DFT results

Q: What does HSE06 ΔSCF on r2SCAN+rVV10 geometries give for a Cl atom (bonded to Al, and to Ge of the surface) of intact adsorbed AlCl3 on clean (100) surface of germanium with p(2×2) ordering of buckled dimers (coverage 0.78 per nm²) (remark: its lab check passed, but had no case like this)?
A: The binding energy E_b of the chlorine 2p3/2 level with respect to the vacuum level of the surface without adsorbates (calibrated to one measured line) is 203.95 eV.